Calculated properties

DFT (r2SCAN) gives Ag5Au4In [C2/m] a mean interband ε″ (800–2500 nm) of 28. DFT (r2SCAN) gives MgTiZn6 [P4/mmm] a mean interband ε″ (800–2500 nm) of 38.